Computed values

| Compound | Symmetry | System | Method | Remark | Result |
|---|---|---|---|---|---|
| ferroelectric orthorhombic hafnia | - | N–Mg complex (N_O–Mg_Hf), charge +3, at a 3-fold site of O, C1 symmetry, local vibrational mode: the highest of 3 | r2SCAN meta-GGA | - | KE(defect N)/KE(mode) 0.56; squared amplitude of the normalised mass-weighted eigenvector on one O atom at a distance of 1.27 Å from the defect N 0.22; squared amplitude of the normalised mass-weighted eigenvector on one O atom at a distance of 1.26 Å from the defect N 0.22 |
| Tm-substituted polar orthorhombic HfO2 with Tm on 6.25% of cation sites and 1.56% of the O sites vacant to compensate it | - | stress-free, one quasi-random Hf30Tm2O63 cell | r²SCAN+rVV10 | not checked against measurements; 4f levels left out | calculated VBM–CBM gap (counting any defect levels) 3.8 eV |
| zirconium disilicide | Cmcm, #63 | F_i diffusion, in the fastest direction, along [100], under 1 bar of F2, as if the solution stayed dilute and no compound formed | r²SCAN + harmonic transition-state theory | not checked against measurements; beyond the dilute limit, so only a formal value | base-10 logarithm of the permeability in atoms per meter per second at 100 °C 21.9; base-10 logarithm of the permeability in atoms per meter per second at 400 °C 20.3; base-10 logarithm of the permeability in atoms per meter per second at 800 °C 19.6 |
| vacuum-separated Hf0.5Zr0.5O2 (100) slab containing 7 cation planes and constructed from the tetragonal structure (space group P42/nmc) | - | indexed on a 3.6 × 3.6 × 5.2 Å cell, Hf and Zr in alternate planes, bare | HSE06 on r²SCAN+rVV10 geometries | not checked against measurements; it may have no barrier to the lower form; only metastable; the k-mesh can miss a band edge | electron affinity χ (two-surface average) 2.20 eV |
| Si on Ga's site with added H near the interface of Si3N4 on the polar faces of GaN | - | 3.3 Å into the GaN from interface 1, the Ga face, (0001), of GaN against Si3N4 | HSE06 hybrid DFT | one site in one model; the passivant doesn't stay bonded at the defect; its depth differs with its charge; this method missed its lab check | isotropic 69Ga hyperfine parameter at the most spin-polarized atom in charge state +1 2517.0 MHz |
| H2 adsorbed on H-precovered Ir(211) with 9.1 H atoms per nm² | - | 1.09 nm² cell | optB88-vdW//rev-vdW-DF2 | the same calculation in rev-vdW-DF2 missed its lab check on clean surfaces; an adsorbed state may be short-lived; it may split as it lands | adsorption energy penalty vs. the clean surface (positive = weaker binding) -0.01 eV |
| α-quartz SiO2(10-10) with 7.6 vicinal silanols per nm² | - | reaction O-H* + AlMe3 → O-AlMe2* + CH4 (first ligand exchange), 1.31 nm² cell | transition-state theory on rev-vdW-DF2//r²SCAN+rVV10 | r2SCAN+rVV10 missed its lab check on barriers | log₁₀ of the rate of crossing the barrier from the gas, per free site, in s⁻¹, at p = 1 Torr and T = 300 °C 4.5; log₁₀ of the rate of crossing the barrier from the gas, per free site, in s⁻¹, at p = 1 Torr and T = 400 °C 3.7; log10 of the rate constant in s⁻¹ from the adsorbed state at 100 °C 9.1; log10 of the rate constant in s⁻¹ from the adsorbed state at 200 °C 9.8; log10 of the rate constant in s⁻¹ from the adsorbed state at 300 °C 10.3; log10 of the rate constant in s⁻¹ from the adsorbed state at 400 °C 10.6 |
| gas-phase protolysis Co(acac)2 + (CH3)2NNH2 → Co(CH3N(CH3)NH)(acac) + Hacac | - | Hacac: acetylacetone (enol), acac: acetylacetonate | PBE0-D3(BJ)//ωB97X-D3(BJ) | the same calculation in ωB97M-V missed its lab check on transition metals' reaction enthalpies; a ground state's spin is unsure | enthalpy change from reactants to products at 298 K 128.9 kJ/mol |
| a single Sn adatom at a close-packed step of Ni(100) | - | - | RPBE | the same calculation in r2SCAN+rVV10 missed its lab check on barriers | upper-terrace surface diffusion activation energy, hop mechanism 0.451 eV; migration barrier along the step bottom, by hopping 0.272 eV; descent saddle-point energy for the hop mechanism, relative to the upper-edge adsorption site 0.736 eV; EES (hopping), descent saddle relative to terrace saddle 0.353 eV; activation energy for step descent via the exchange mechanism, starting at the upper edge 0.838 eV; Ehrlich-Schwoebel (ES) barrier, exchange mechanism, as descent saddle minus terrace saddle 0.456 eV |
| gas-phase reaction Ru(cymene) + C6H5OH → RuH(OC6H5)(cymene) | - | second reactant: a molecular model of a phenolic hydroxyl; surface modeled: an oxidised carbon mask, or a resist; cymene: p-cymene | transition-state theory with Eckart tunneling on ωB97M-V//ωB97X-D3(BJ) (ωB97X-V for some structures) | not checked against measurements; another of the model's groups binds in the highest saddle, which may lie too low; needs a change of spin, so may be far slower; another path, which needs no crossing of spins, may set the rate; overstated, as the saddle lies below the reactants | log10(k∞/cm³ molecule⁻¹ s⁻¹) at 100 °C on the singlet surface -9.9; log10(k∞/cm³ molecule⁻¹ s⁻¹) at 200 °C on the singlet surface -11.3; log10(k∞/cm³ molecule⁻¹ s⁻¹) at 300 °C on the singlet surface -12.3; log10(k∞/cm³ molecule⁻¹ s⁻¹) at 400 °C on the singlet surface -13.0 |
| anatase TiO2 | I41/amd | Sc on Ti's site | DD-RSH-CAM | this charge state isn't settled | minimum Sc–O interatomic distance in charge state +3 1.93 Å; Sc off-site displacement, q = +3 0.18 Å |
| clean GaN(10-10) | - | C atom (in C5HF6O2; bonded to 3 F and C; C-F 1.34 to 1.35 Å, C-C 1.56 Å) of reacted hexafluoroacetylacetone (enol) (split into C5HF6O2 (on Ga and N) and H (on N)), coverage 1.01 per nm² | r²SCAN ΔSCF on r²SCAN+rVV10 geometries | its lab check passed, but had no case like this; other products may be lower | C 1s BE (vs. E_vac of the adsorbate-free surface, one-point calibration to experiment) 296.51 eV |